Computed values

two-atom system of uncharged Be and Ir in free space, head-on approach along the lowest potential curve found, at the stated c.m. energy | scalar-relativistic CCSD(T) (remark: not checked against measurements; lacks spin-orbit coupling, which matters here) | internuclear separation at closest approach for E = 1 eV 1.463 Å | internuclear separation at closest approach for E = 3 eV 1.388 Å | internuclear separation at closest approach for E = 10 eV 1.238 Å | internuclear separation at closest approach for E = 30 eV 1.027 Å | internuclear separation at closest approach for E = 100 eV 0.790 Å
two-atom system of uncharged Se and Tl in free space, head-on approach along the lowest potential curve found, at the stated c.m. energy | scalar-relativistic Hartree-Fock (remark: not checked against measurements) | internuclear separation at closest approach for E = 300 eV 0.950 Å | internuclear separation at closest approach for E = 1000 eV 0.703 Å | internuclear separation at closest approach for E = 3000 eV 0.514 Å
an isolated pair of neutral Sc and Pd atoms, lowest electronic state found, head-on collision, by centre-of-mass energy | scalar-relativistic MP2 (remark: not checked against measurements) | internuclear separation at closest approach for E = 3000 eV 0.4053 Å
an isolated pair of neutral Sr and Tl atoms, lowest electronic state found, head-on collision, by centre-of-mass energy | scalar-relativistic ωB97M-V (remark: not checked against measurements) | internuclear separation at closest approach for E = 300 eV 0.981 Å | internuclear separation at closest approach for E = 1000 eV 0.729 Å | internuclear separation at closest approach for E = 3000 eV 0.529 Å
two-atom system of uncharged P and Mn in free space, head-on approach along the lowest potential curve found, at the stated c.m. energy | scalar-relativistic PBE0 (remark: not checked against measurements) | internuclear separation at closest approach for E = 1000 eV 0.457 Å | internuclear separation at closest approach for E = 3000 eV 0.3014 Å
two-atom system of uncharged Be and Sr in free space, head-on approach along the lowest potential curve found, at the stated c.m. energy | scalar-relativistic Hartree-Fock (remark: not checked against measurements) | internuclear separation at closest approach for E = 1000 eV 0.3448 Å | internuclear separation at closest approach for E = 3000 eV 0.2011 Å
two-atom system of uncharged Mn and Ba in free space, head-on approach along the lowest potential curve found, at the stated c.m. energy | scalar-relativistic Hartree-Fock (remark: not checked against measurements) | internuclear separation at closest approach for E = 3 eV 2.388 Å | internuclear separation at closest approach for E = 10 eV 1.844 Å | internuclear separation at closest approach for E = 30 eV 1.453 Å | internuclear separation at closest approach for E = 100 eV 1.121 Å | internuclear separation at closest approach for E = 300 eV 0.871 Å | internuclear separation at closest approach for E = 1000 eV 0.622 Å
two-atom system of uncharged V and Cu in free space, head-on approach along the lowest potential curve found, at the stated c.m. energy | scalar-relativistic CCSD(T) (remark: not checked against measurements) | internuclear separation at closest approach for E = 3000 eV 0.3595 Å
two-atom system of uncharged Rh and Hf in free space, head-on approach along the lowest potential curve found, at the stated c.m. energy | scalar-relativistic CCSD(T) (remark: not checked against measurements; lacks spin-orbit coupling, which matters here) | internuclear separation at closest approach for E = 1 eV 1.657 Å | internuclear separation at closest approach for E = 3 eV 1.616 Å | internuclear separation at closest approach for E = 10 eV 1.515 Å | internuclear separation at closest approach for E = 30 eV 1.362 Å
an isolated pair of neutral Be and As atoms, lowest electronic state found, head-on collision, by centre-of-mass energy | scalar-relativistic CCSD(T) (remark: not checked against measurements) | internuclear separation at closest approach for E = 1 eV 1.622 Å | internuclear separation at closest approach for E = 3 eV 1.495 Å | internuclear separation at closest approach for E = 10 eV 1.267 Å | internuclear separation at closest approach for E = 30 eV 0.993 Å | internuclear separation at closest approach for E = 100 eV 0.708 Å | internuclear separation at closest approach for E = 300 eV 0.506 Å
two-atom system of uncharged Mn and Fe in free space, head-on approach along the lowest potential curve found, at the stated c.m. energy | scalar-relativistic ωB97M-V (remark: not checked against measurements) | internuclear separation at closest approach for E = 1 eV 2.021 Å | internuclear separation at closest approach for E = 3 eV 1.736 Å | internuclear separation at closest approach for E = 10 eV 1.331 Å | internuclear separation at closest approach for E = 30 eV 1.113 Å | internuclear separation at closest approach for E = 100 eV 0.895 Å | internuclear separation at closest approach for E = 300 eV 0.697 Å
two-atom system of uncharged Si and Rb in free space, head-on approach along the lowest potential curve found, at the stated c.m. energy | scalar-relativistic PBE0 (remark: not checked against measurements) | internuclear separation at closest approach for E = 1000 eV 0.512 Å | internuclear separation at closest approach for E = 3000 eV 0.3347 Å
two-atom system of uncharged Be and V in free space, head-on approach along the lowest potential curve found, at the stated c.m. energy | scalar-relativistic CCSD(T) (remark: not checked against measurements; less sure, as one determinant describes the pair poorly) | internuclear separation at closest approach for E = 10 eV 1.161 Å
two-atom system of uncharged Ca and Cd in free space, head-on approach along the lowest potential curve found, at the stated c.m. energy | scalar-relativistic Hartree-Fock (remark: not checked against measurements) | internuclear separation at closest approach for E = 1 eV 2.805 Å | internuclear separation at closest approach for E = 3 eV 2.293 Å | internuclear separation at closest approach for E = 10 eV 1.810 Å | internuclear separation at closest approach for E = 30 eV 1.438 Å | internuclear separation at closest approach for E = 100 eV 1.093 Å | internuclear separation at closest approach for E = 300 eV 0.828 Å
two-atom system of uncharged Y and Ba in free space, head-on approach along the lowest potential curve found, at the stated c.m. energy | scalar-relativistic LDA (remark: not checked against measurements) | internuclear separation at closest approach for E = 1000 eV 0.705 Å | internuclear separation at closest approach for E = 3000 eV 0.502 Å
two-atom system of uncharged Be and Cs in free space, head-on approach along the lowest potential curve found, at the stated c.m. energy | scalar-relativistic LDA (remark: not checked against measurements) | internuclear separation at closest approach for E = 1000 eV 0.3829 Å | internuclear separation at closest approach for E = 3000 eV 0.2376 Å
an isolated pair of neutral Sc and In atoms, lowest electronic state found, head-on collision, by centre-of-mass energy | scalar-relativistic Hartree-Fock (remark: not checked against measurements) | internuclear separation at closest approach for E = 1000 eV 0.604 Å | internuclear separation at closest approach for E = 3000 eV 0.4136 Å
two-atom system of uncharged Ar and V in free space, head-on approach along the lowest potential curve found, at the stated c.m. energy | scalar-relativistic Hartree-Fock (remark: not checked against measurements) | internuclear separation at closest approach for E = 1000 eV 0.4773 Å | internuclear separation at closest approach for E = 3000 eV 0.3143 Å
two-atom system of uncharged Sn and Au in free space, head-on approach along the lowest potential curve found, at the stated c.m. energy | scalar-relativistic LDA (remark: not checked against measurements) | internuclear separation at closest approach for E = 1 eV 1.922 Å | internuclear separation at closest approach for E = 3 eV 1.858 Å | internuclear separation at closest approach for E = 10 eV 1.714 Å | internuclear separation at closest approach for E = 30 eV 1.521 Å | internuclear separation at closest approach for E = 100 eV 1.265 Å | internuclear separation at closest approach for E = 300 eV 1.014 Å
neutral P atom interacting with a second neutral P atom in vacuum, head-on approach along the lowest potential curve found, at the stated c.m. energy | scalar-relativistic LDA (remark: not checked against measurements) | internuclear separation at closest approach for E = 1 eV 1.451 Å | internuclear separation at closest approach for E = 3 eV 1.412 Å | internuclear separation at closest approach for E = 10 eV 1.311 Å | internuclear separation at closest approach for E = 30 eV 1.145 Å | internuclear separation at closest approach for E = 100 eV 0.872 Å | internuclear separation at closest approach for E = 300 eV 0.624 Å
two-atom system of uncharged C and Cs in free space, head-on approach along the lowest potential curve found, at the stated c.m. energy | scalar-relativistic PBE0 (remark: not checked against measurements) | internuclear separation at closest approach for E = 1 eV 1.790 Å | internuclear separation at closest approach for E = 3 eV 1.641 Å | internuclear separation at closest approach for E = 10 eV 1.415 Å | internuclear separation at closest approach for E = 30 eV 1.185 Å | internuclear separation at closest approach for E = 100 eV 0.914 Å | internuclear separation at closest approach for E = 300 eV 0.661 Å
two-atom system of uncharged S and As in free space, head-on approach along the lowest potential curve found, at the stated c.m. energy | scalar-relativistic ωB97M-V (remark: not checked against measurements) | internuclear separation at closest approach for E = 1000 eV 0.509 Å | internuclear separation at closest approach for E = 3000 eV 0.3355 Å
two-atom system of uncharged Be and Mn in free space, head-on approach along the lowest potential curve found, at the stated c.m. energy | scalar-relativistic CCSD(T) (remark: not checked against measurements) | internuclear separation at closest approach for E = 1 eV 2.099 Å | internuclear separation at closest approach for E = 10 eV 1.168 Å | internuclear separation at closest approach for E = 30 eV 0.900 Å | internuclear separation at closest approach for E = 100 eV 0.666 Å | internuclear separation at closest approach for E = 300 eV 0.463 Å | internuclear separation at closest approach for E = 1000 eV 0.2878 Å
two-atom system of uncharged Si and Hg in free space, head-on approach along the lowest potential curve found, at the stated c.m. energy | scalar-relativistic LDA (remark: not checked against measurements) | internuclear separation at closest approach for E = 1000 eV 0.581 Å | internuclear separation at closest approach for E = 3000 eV 0.4061 Å
two-atom system of uncharged Pd and Te in free space, head-on approach along the lowest potential curve found, at the stated c.m. energy | scalar-relativistic MP2 (remark: not checked against measurements) | internuclear separation at closest approach for E = 1 eV 1.890 Å | internuclear separation at closest approach for E = 3 eV 1.819 Å | internuclear separation at closest approach for E = 10 eV 1.668 Å | internuclear separation at closest approach for E = 30 eV 1.472 Å | internuclear separation at closest approach for E = 100 eV 1.221 Å
two-atom system of uncharged S and Ru in free space, head-on approach along the lowest potential curve found, at the stated c.m. energy | scalar-relativistic PBE0 (remark: not checked against measurements) | internuclear separation at closest approach for E = 1 eV 1.620 Å | internuclear separation at closest approach for E = 3 eV 1.558 Å | internuclear separation at closest approach for E = 10 eV 1.420 Å | internuclear separation at closest approach for E = 30 eV 1.238 Å | internuclear separation at closest approach for E = 100 eV 1.002 Å | internuclear separation at closest approach for E = 300 eV 0.784 Å
two-atom system of uncharged Li and Ta in free space, head-on approach along the lowest potential curve found, at the stated c.m. energy | scalar-relativistic Hartree-Fock (remark: not checked against measurements) | internuclear separation at closest approach for E = 300 eV 0.533 Å | internuclear separation at closest approach for E = 1000 eV 0.347 Å | internuclear separation at closest approach for E = 3000 eV 0.2182 Å
two-atom system of uncharged Au and Bi in free space, head-on approach along the lowest potential curve found, at the stated c.m. energy | scalar-relativistic Hartree-Fock (remark: not checked against measurements; lacks spin-orbit coupling, which matters here) | internuclear separation at closest approach for E = 1 eV 2.224 Å | internuclear separation at closest approach for E = 3 eV 2.083 Å | internuclear separation at closest approach for E = 10 eV 1.856 Å | internuclear separation at closest approach for E = 30 eV 1.615 Å | internuclear separation at closest approach for E = 100 eV 1.337 Å
an isolated pair of neutral O and Rh atoms, lowest electronic state found, head-on collision, by centre-of-mass energy | scalar-relativistic ωB97M-V (remark: not checked against measurements) | internuclear separation at closest approach for E = 1 eV 1.335 Å | internuclear separation at closest approach for E = 3 eV 1.291 Å | internuclear separation at closest approach for E = 10 eV 1.189 Å | internuclear separation at closest approach for E = 30 eV 1.034 Å | internuclear separation at closest approach for E = 100 eV 0.827 Å | internuclear separation at closest approach for E = 300 eV 0.643 Å
two-atom system of uncharged Co and Ag in free space, head-on approach along the lowest potential curve found, at the stated c.m. energy | scalar-relativistic PBE0 (remark: not checked against measurements) | internuclear separation at closest approach for E = 1000 eV 0.607 Å | internuclear separation at closest approach for E = 3000 eV 0.4341 Å
an isolated pair of neutral Li and Zr atoms, lowest electronic state found, head-on collision, by centre-of-mass energy | scalar-relativistic CCSD(T) (remark: not checked against measurements) | internuclear separation at closest approach for E = 1 eV 1.890 Å | internuclear separation at closest approach for E = 3 eV 1.586 Å | internuclear separation at closest approach for E = 10 eV 1.264 Å | internuclear separation at closest approach for E = 30 eV 1.003 Å | internuclear separation at closest approach for E = 100 eV 0.719 Å | internuclear separation at closest approach for E = 300 eV 0.501 Å
two-atom system of uncharged H and Na in free space, head-on approach along the lowest potential curve found, at the stated c.m. energy | scalar-relativistic r2SCAN (remark: not checked against measurements) | internuclear separation at closest approach for E = 1000 eV 0.0943 Å